We ran HSE06 on r2SCAN geometries on an In atom (bonded to 6 O; 3.91 Å from the defect) at interstitial H (charge -1; as a hydroxyl; nearest metals Zn at 2.5 Å, In at 2.6 Å, In at 2.7 Å, In at 3.4 Å and In at 3.6 Å) in amorphous In-Ga-Zn oxide (In:Ga:Zn = 10:1:1) (remark: such values missed their lab check, which had only other elements; a learned potential made the glass; it may ionize in a larger cell; metals trap two of the electrons, and in HSE06 such forms are almost never as stable as charge +1; includes a lasting rearrangement of the glass) and found that its nuclear quadrupole interaction constant C_Q(¹¹⁵In) is -252 MHz.
We ran HSE06 on r2SCAN geometries on an In atom (bonded to 5 O; 3.17 Å from the defect) at interstitial H (charge -1; as H on metal; nearest metals Zn at 1.7 Å, Zn at 1.8 Å, In at 2.2 Å, Zn at 2.5 Å and In at 3.2 Å) in amorphous InGaZnO4 (remark: such values missed their lab check, which had only other elements; a learned potential made the glass; usually not the lowest form at this charge) and found that its nuclear quadrupole interaction constant C_Q(¹¹⁵In) is -177 MHz.